Computed values

BaAuIn3 (I4mm), neutral In vacancy (5-fold site), 25-atom cell
functional: GGA-PBEsol
DOS within ~0.4 eV of EF: 0.484 states/eV per atom

Mg5LaAg4 (P4/mmm)
functional: PET-MAD-S 1.6 (machine-learned potential)
lowest zone-center optical phonon frequency (negative if imaginary): 50.28 1/cm

SnSe2 (R-3m), sheet, 2 layers
functional: r2SCAN+D3(BJ)
EA: 5.43 eV
experiment: SnSe2 (P-3m1): electron affinity = 5.18 eV (n-type)

NiPd₃Si₄ (I4mm)
functional: GGA-PBEsol
DOS within ~0.4 eV of EF: 0.279 states/eV per atom
ω_max(Γ) of the simulation cell: 372.4 1/cm
ΔH_mix relative to NiSi (Pmmn) and PdSi (Pmmn): 30.04 meV per atom

kotulskite (PdTe) (P63/mmc)
functional: vdW-DF3-opt1
DOS within ~0.2 eV of EF: 0.485 states/eV per atom
average electron speed at the Fermi level: 5.886 10⁵ m/s

TiTaW(112̄0) slab (P3m1), 6.8 Å thick layer
functional: r2SCAN meta-GGA
surface formation energy: 2.66 J/m²

Ba₄CaZn (P4/mmm)
functional: HSE06 hybrid DFT
remark: doubtful: it includes the strain energy of another functional's geometry
formation energy from the elements: -0.04 eV per atom

Pd₄Cu (I4/mmm), substitutional Ag on the Cu site (Ag_Cu), 1-in-5 replacement
functional: GGA-PBEsol
DOS within ~0.4 eV of EF: 1.460 states/eV per atom

Hf₂SnGeO₈ (C2/m), neutral Hf vacancy (V_Hf), supercell size: 36 atoms
functional: HSE06 hybrid DFT
remark: doubtful
calculated max. energy gap near EF: 1.948 eV

ordered Sc₂Se₁.₅Te₁.₅ (C2/m)
functional: HSE06+D3
a: 6.892 Å
b lattice parameter: 3.985 Å
lattice constant c: 19.99 Å
crystal density: 4.869 g/cm3
average distance from each atom to its closest neighbor: 2.757 Å
mean bond length at the Te site for 3-fold coordination: 2.882 Å

La₅Ru₂Ga (Fmmm)
functional: HSE06 hybrid DFT
DOS within ~0.4 eV of EF: 0.740 states/eV per atom

Hf₃ZrS₂Se₆ (Pm), freestanding sheet, layer number N = 1
functional: HISS
calculated direct band gap: 1.709 eV
direction-averaged hole mass mh (harmonic mean): 0.213 mₑ